## polar orthorhombic (Pca21) ZrO2 with Mg on 3.12% of the cation sites and Ta on 6.25% of the cation sites, stress-free, one quasi-random Zr29Ta2MgO64 cell
LDA results
remark: not checked against measurements
a: 5.203 angstrom
b-axis lattice parameter: 5.000 angstrom
c-axis lattice parameter: 5.020 angstrom

## otherwise H-passivated Si(111) surface, reaction Si2H6(g) → SiH3* + SiH3* (dissociative adsorption) at two neighbouring top atoms (bare Si and bare Si), 1.15 nm² cell
transition-state theory on r2SCAN+rVV10 results
remark: this method missed its lab check on barriers
log₁₀ of the rate of crossing the barrier from the gas, per free site, in s⁻¹, at p = 1 Torr and T = 400 °C: 0.4
log₁₀ of the rate of crossing the barrier from the gas, per free site, in s⁻¹, at p = 1 Torr and T = 600 °C: 1.0
log₁₀ of the rate of crossing the barrier from the gas, per free site, in s⁻¹, at p = 1 Torr and T = 800 °C: 1.4
log₁₀ of the rate of crossing the barrier from the gas, per free site, in s⁻¹, at p = 1 Torr and T = 1000 °C: 1.7
log k (base 10, s⁻¹) referenced to the adsorbed state, T = 400 °C: 8.0
log k (base 10, s⁻¹) referenced to the adsorbed state, T = 600 °C: 8.8

## amorphous Ga-Zn oxide (Ga:Zn = 1:5), O atom (of a hydroxyl; neighbours Ga at 1.91 Å (which has 4 O), Zn at 2.02 Å (4 O), Zn at 2.21 Å (4 O); H at 1.015 Å; 1.01 Å from the defect) at interstitial H (charge -1; as a hydroxyl; nearest metals Zn at 2.2 Å, Ga at 2.3 Å, Zn at 2.5 Å, Zn at 2.6 Å and Zn at 2.7 Å)
r2SCAN results
remark: such values missed their lab check; a learned potential made the glass; metals trap two of the electrons, and in HSE06 such forms are almost never as stable as charge +1; includes a lasting rearrangement of the glass; the sign means little, as η is near 1
¹⁷O quadrupolar coupling constant C_Q: 4.61 MHz
asymmetry parameter η of the electric field gradient tensor: 0.89

## aqueous cleavage of the Al-O bond of [Al(OH)3-OSi(OH)3]⁻ (a cluster model of a silicate of Al) by H2O2 (keeping its O-O bond), 3 further explicit waters, etchant at 1 mol/L, a path on which the metal first binds the new group
ωB97M-V/SMD//B3LYP-D4 results
remark: this method missed its lab check; the metal has fewer neighbors than in many solids, so may react far more easily than its film; the metal may hold too few waters; ωB97M-V's barriers on metals are below measured ones; forms with a further bridge, which can be much lower, were left out
gas-phase electronic contribution to the activation free energy at 25 °C: 133.1 kJ/mol
continuum solvation contribution to ΔG‡ at 25 °C: -58.1 kJ/mol
vibrational zero-point term in the activation Gibbs energy at T = 25 °C: -10.1 kJ/mol
ΔH_therm contribution to ΔG‡(25 °C): -6.8 kJ/mol
entropy correction (-TΔS) to the Gibbs activation energy at 25 °C: 15.1 kJ/mol

## polar orthorhombic (Pca21) HfO2 with Al on 6.25% of the cation sites and compensating vacancies on 1.56% of the O sites, stress-free, one quasi-random Hf30Al2O63 cell, uniform polarization reversal with oxygen crossing the cation planes, through Pbcm
PBEsol results
remark: the same calculation in r2SCAN+rVV10 missed its lab check; real films switch at far lower fields
forward intrinsic coercive field (maximum-slope estimate from the switching path): 19.1 MV/cm
intrinsic Ec from the steepest slope of the path (backward): 16.4 MV/cm

## Ag at the Σ7 [-111] symmetric tilt boundary with a (321) boundary plane in bcc Mo, substituting for Mo 2.0 Å from the boundary plane, one solute atom per 0.93 nm²
r2SCAN results
remark: this method missed its lab check
energy change on moving the solute from a substitutional site in bulk Mo to the segregation site: -0.56 eV

## gaseous Hf(OH)⁻, triplet, anion of: hydroxohafnium
PBE0-D3(BJ)//ωB97X-D3(BJ) results
remark: the singlet is spin-contaminated, so the true gap is probably about twice this; more diffuse functions might bind the anion more; the ion is at best metastable
Eel(S = 0) − Eel(S = 1): 0.10 eV

## the reaction TaBr* → Ta* + Br* on Si-terminated TaSi2(10-12)
rev-vdW-DF2 results
length of the breaking Ta-Br bond in the transition state: 3.52 angstrom
magnitude of the imaginary vibrational wavenumber at the saddle point, slab kept rigid: 80 1/cm
transition-state net Bader charge of the adsorbate: 0.14 e
ΔZPE‡ (forward): -0.01 eV

## Si0.5Ge0.5(100)-(2×1), with one H on each dimer atom, surface Si atom (bonded to H, Si and Ge, and to C of the adsorbate; level with the adsorbate-free surface's top heavy atom) beside reacted ZnEt2 (split into C2H5Zn (on Ge) and C2H5 (on Si)), coverage 0.82 per nm²
r2SCAN+rVV10 results
remark: one random arrangement of the alloy; other products may be lower
bonded Si–H distance: 1.50 angstrom
length of the Si–Si bond: 2.36 angstrom
bonded Si–Ge distance: 2.39 angstrom
bond length between surface Si and adsorbate C: 1.89 angstrom

## amorphous TiO2 surface with an OH density of 4.1 nm⁻², reaction C6H11O* + H2O → C6H12O + OH* at a full inhibitor layer of 3-hexyne (bound by hexyne + H* → C6H11*; 2.7 per nm²), 1.46 nm² cell, gas at 10 Pa
transition-state theory on optB88-vdW//r2SCAN+rVV10 results
remark: r2SCAN+rVV10 missed its lab check on layers' densities and losses; one patch of a glass that a learned potential made; the loss may only thin the layer
log10 of the net rate per site in s⁻¹ at 150 °C, ignoring competing reactions: -2.1
log10 of the net rate per site in s⁻¹ at 250 °C, ignoring competing reactions: -0.9
log10 of the net rate per site in s⁻¹ at 350 °C, ignoring competing reactions: -0.6
log10 of the net rate per site in s⁻¹ at 450 °C, ignoring competing reactions: -0.4

## gas-phase reaction HfCpCl3 + HOSiH2OSiH2OH → Hf(OSiH2OSiH2OH)Cl3 + CpH, second reactant: a molecular model of a pair of neighbouring silanols; surface modeled: silica
ωB97X-D3(BJ) results
H-O Mayer bond order (longer reacting bond in the second reactant): 0.93

## wurtzite AlN [P6_3mc], lithium in an interstitial position (Li_i)
r2SCAN with HSE06 band edges results
remark: a lower state may be missing; a further charge may be stable
q_max (stable charge states): 1 e
lower end of the stable charge-state range: 0.00 e

## diffusion of the Sc vacancy along the metastable form of the coincidence interface of Al3Sc(111) with N-terminated wurtzite AlN(000-1), matched at 4:13 surface cells, rotated by 13.9°, AlN strained by 3.2% and 3.2%
r2SCAN results
remark: this method missed its lab check; an idealized interface; the clean interface may be only metastable
segregation energy relative to the same defect in bulk Al3Sc (negative = favourable): -1.25 eV

## Al(acac)(CH3)2(ads) on Rh(211), acac: acetylacetonate
rev-vdW-DF2 results
remark: this method missed its lab check on binding energies; some starts fell apart, so it may be short-lived
harmonic Gibbs free energy of adsorption at 10 Pa and 200 °C: -0.79 eV
harmonic Gibbs free energy of adsorption at 10 Pa and 300 °C: -0.48 eV
harmonic Gibbs free energy of adsorption at 10 Pa and 400 °C: -0.18 eV

## amorphous 4:1:1 indium-gallium-zinc oxide, O atom (bonded to 3 In; to 4 In without the defect; 3.30 Å from the defect) at an O vacancy holding two H (charge +2; as one H on metal and a hydroxyl; the missing O was bonded to 3 In and 1 Ga; nearest metals In at 2.2 Å, In at 2.2 Å, In at 2.3 Å, Ga at 2.4 Å and In at 3.1 Å)
r2SCAN results
remark: such values missed their lab check; a learned potential made the glass
¹⁷O quadrupolar coupling constant C_Q: 3.10 MHz
asymmetry parameter η of the electric field gradient tensor: 0.34

## an isolated pair of neutral Na and Nb atoms, lowest electronic state found, spin-unrestricted
scalar-relativistic CCSD(T) results
remark: unlike r2SCAN's
net number of unpaired spins at a separation of 1.1 Å: 0.00

## the gas-phase dissociation TeCl4 → TeCl3 + Cl
PBE0-D3(BJ)//ωB97X-D3(BJ) results
remark: not checked against measurements
bond dissociation energy (BDE) at 0 K: 2.47 eV

## clean molybdenum (110) versus OH-terminated amorphous SiO2 (4.1 OH/nm²), initial uptake of MoCl5 after the inhibitor pyrrole (100 Pa; a layer with a one-molecule gap in each cell wherever it stays), precursor at 10 Pa
transition-state theory on optB88-vdW//r2SCAN+rVV10 (no better than guessing on published processes) results
remark: r2SCAN+rVV10 missed its lab check on sticking probabilities; first steps on ideal surfaces, not a film's selectivity; one patch of a glass that a learned potential made; the slab has a lower form; this approach missed its lab check on selectivity; uptake on Mo(110) is rough; uptake on SiO2 is rough
log10(R_Mo(110)/R_SiO2) for uptake at 250 °C: 0.0
log10(R_Mo(110)/R_SiO2) for uptake at 400 °C: 0.4
log10(R_Mo(110)/R_SiO2) for uptake at 550 °C: 0.9

## gas-phase reaction BiH2 → BiH + H
a collision-limit estimate on r2SCAN-D4//PBE0-D3(BJ) results
remark: not checked against measurements; spin-orbit coupling is treated only roughly
log₁₀ of the upper-bound high-pressure-limit rate coefficient in s⁻¹ at 200 °C: -7.1
log₁₀ of the upper-bound high-pressure-limit rate coefficient in s⁻¹ at 300 °C: -3.2
log₁₀ of the upper-bound high-pressure-limit rate coefficient in s⁻¹ at 400 °C: -0.5

## gaseous SiMe3Br⁺, doublet, cation of: bromotrimethylsilane
ωB97X-D3(BJ) results
maximum C–Si–C valence angle: 120 deg

## amorphous indium-gallium oxide (1:5 In:Ga), H atom (neighbours Ga at 1.84 Å (which has 5 O); nearest O at 2.57 and 2.64 Å; H at 0.884 Å) at an O vacancy holding two H (charge +1; as H2; the missing O was bonded to 3 Ga; nearest metals Ga at 2.2 Å, Ga at 2.2 Å, Ga at 2.5 Å, In at 3.5 Å and Ga at 3.7 Å)
LAK on r2SCAN geometries results
remark: not checked against measurements; a learned potential made the glass; it may ionize in a larger cell; this form is never the stable one in HSE06
isotropic hyperfine coupling a_iso(¹H): 176 MHz
smallest-magnitude eigenvalue of the ¹H hyperfine matrix: 160 MHz
middle eigenvalue of the ¹H hyperfine matrix (ordered by magnitude): 161 MHz
largest-magnitude eigenvalue of the ¹H hyperfine matrix: 206 MHz

## gas-phase formation of TiClI3 and TiCl3I from TiI4 and TiCl4 via ligand exchange
transition-state theory with Eckart tunneling on ωB97M-V//ωB97X-D3(BJ) results
remark: not checked against measurements
base-10 logarithm of the limiting high-pressure rate constant k∞ in cm³ molecule⁻¹ s⁻¹ at 100 °C: -17.6
base-10 logarithm of the limiting high-pressure rate constant k∞ in cm³ molecule⁻¹ s⁻¹ at 200 °C: -17.0
base-10 logarithm of the limiting high-pressure rate constant k∞ in cm³ molecule⁻¹ s⁻¹ at 300 °C: -16.7
base-10 logarithm of the limiting high-pressure rate constant k∞ in cm³ molecule⁻¹ s⁻¹ at 400 °C: -16.4

## Al(CH3CH(CH2)CH3)3* + RhF6* → Al(CH3CH(CH2)CH3)3F* + RhF5* on the Al/Rh-terminated RhAl(110) surface
RPBE//rev-vdW-DF2 results
remark: no saddle, as the path falls straight to the products; further bonds break past the saddle; the top lies below the separated reactants or products
peak energy of the proposed reaction pathway with respect to the separately adsorbed reactants: -1.32 eV

## adlayer of dmap on Al-terminated θ-CuAl2(001), 1.83 nm² cell, dmap: 1-dimethylamino-2-propoxide
r2SCAN+rVV10//rev-vdW-DF2 results
remark: not checked against measurements; the surface itself rearranges; at best metastable in rev-vdW-DF2; may be far too high, as forms that rebuild the surface were set aside
⟨ΔEf⟩ per adsorbate at 5.5 nm⁻² vs. CH4(g), H2O(g), NH3(g), H2(g): 4.75 eV

## alpha-Al2O3 [R-3c], Mg on Al's site, charge +1, spin 1, about C1 symmetry, nucleus: Mg with 6 O at 1.94 to 2.36 Å, part of the defect, 2.36 Å from the atom with the most spin
HSE06 results
²⁵Mg quadrupolar coupling constant CQ: 11.5 MHz
ηQ: 0.18
Voronoi atomic spin population ρ: 0.006 electrons
s-orbital spin population in the atom's PAW sphere: -0.001 electrons
local p-channel spin population (PAW-sphere projection): 0.001 electrons
atomic d spin population ρd (PAW sphere): 0.001 electrons

## SiFI(a) → SiI(a) + F(a) on CoSi(100)-Co/Si
rev-vdW-DF2 results
remark: this method missed its lab check
energy barrier for the surface reaction from the adsorbed initial state: 0.72 eV

## amorphous phase of InGaZnO4 (3 K/ps quench), O atom (neighbours Ga at 1.88 Å (which has 4 O), Zn at 2.00 Å (3 O), Zn at 2.10 Å (4 O), In at 2.18 Å (5 O); 2.97 Å from the defect) at an O vacancy (charge +2; the missing O was bonded to 1 In, 1 Ga and 2 Zn; nearest metals Zn at 2.2 Å, In at 2.5 Å, Ga at 2.7 Å, Zn at 3.0 Å and In at 3.5 Å)
r2SCAN with half a core hole results
remark: such values missed their lab check; a learned potential made the glass; includes a lasting rearrangement of the glass
chemical shift of the O K absorption edge onset vs. the same atom with the defect absent: 0.22 eV
ΔE_centroid (O K-edge XAS, relative to the same atom without the defect): -0.01 eV

## the gas-phase dissociation TaCl5(OH2) → TaCl5 + H2O
ωB97M-V//ωB97X-D3(BJ) results
remark: not checked against measurements
bond dissociation energy (BDE) at 0 K: 0.76 eV

## CH2NH* dissociation to CH2N* + H* at the (0001) surface of cobalt
r2SCAN+rVV10//rev-vdW-DF2 results
remark: not checked against measurements
energy change of the surface reaction, each species adsorbed on its own: -0.39 eV

## reaction C2* → 2 C* on Si-terminated ZrSi2(021) (axes c < a < b)
rev-vdW-DF2 results
remark: a much lower path may exist
C–C separation in the transition state of the bond undergoing scission: 2.05 angstrom
magnitude of the imaginary vibrational wavenumber at the saddle point, slab kept rigid: 511 1/cm
transition-state net Bader charge of the adsorbate: -3.39 e
ΔZPE‡ (forward): -0.07 eV

## vacuum-separated Hf0.5Zr0.5O2 (111) slab containing 6 cation planes and constructed from the non-centrosymmetric orthorhombic structure (space group Pca2_1), polar axis c, Hf and Zr in alternate planes, bare
one-shot HSE06 on r2SCAN+rVV10 orbitals and geometries results
remark: not checked against measurements; the k-mesh can miss a band edge
EA (bulk band edge, positive polar face): 1.12 eV
EA (bulk band edge, negative polar face): 3.43 eV

## Cu2O(100) with 5.6 bridging OH per nm² (a model of copper's native oxide), bis(ethylcyclopentadienyl)ruthenium adsorbed on a full inhibitor layer of butylphosphonic acid (bound by BuPO3H2 + OH* → PC4H10O3* + H2O; 5.6 per nm²), less one molecule per cell,, 1.43 nm² cell
r2SCAN+rVV10 results
remark: not checked against measurements; the reference layer relaxed to a lower form
non-dissociative adsorption energy (negative if bound): -0.73 eV